## protolytic elimination of HCl from Sn(OH)₃Cl + H₂O to form Sn(OH)₄ in the gas phase
PW6B95-D3(BJ)//ωB97X-D3(BJ) results
remark: the same calculation in ωB97M-V missed its lab check on activation energies; the saddle lies below the separated products
H(TS) − H(separated reactants) at 298 K on the singlet (S = 0) surface: 37.3 kJ/mol

## the gas-phase ligand exchange AlH(CH3)2 + Si(CH3)3(N(CH3)2) → AlH(N(CH3)2)(CH3) + Si(CH3)4
PW6B95-D3(BJ)//ωB97X-D3(BJ) results
remark: not checked against measurements
H(TS) − H(separated reactants) at 298 K on the singlet (S = 0) surface: 47.9 kJ/mol

## protolytic elimination of CH₄ from Al(CH₃)₂Cl + CH₃CH₂OH to form Al(CH₃CH₂O)(CH₃)Cl in the gas phase
ωB97M-V//ωB97X-D3(BJ) results
remark: this method missed its lab check on activation energies
H(TS) − H(separated reactants) at 298 K on the singlet (S = 0) surface: -25.4 kJ/mol

## formation of RhH(CH₂CHCH₂)(CH₃O)(CO)₂ from Rh(CH₂CHCH₂)(CO)₂ and CH₃OH by gas-phase oxidative addition
PBE0-D3(BJ)//ωB97X-D3(BJ) results
remark: the same calculation in ωB97M-V missed its lab check on activation energies
H(TS) − H(separated reactants) at 298 K on the singlet (S = 0) surface: 165.8 kJ/mol